DFT results

compound  space group  case  functional  remark  log10 of the equilibrium concentration of dissolved Cl in atoms per host atom at 100 °C  log10 of the equilibrium concentration of dissolved Cl in atoms per host atom at 400 °C  log10 of the equilibrium concentration of dissolved Cl in atoms per host atom at 800 °C
Ni2Al3  P-3m1  interstitial Cl, under 1 bar of Cl2, if no compound forms  r2SCAN+rVV10 on rescaled r2SCAN geometries  not checked against measurements; the lowest interstitial has a host atom off its site, which may take a high barrier to reach; in the undisturbed crystal it would dissolve less, bind to vacancies much more strongly and perhaps move faster  -28.7  -17.6  -12.4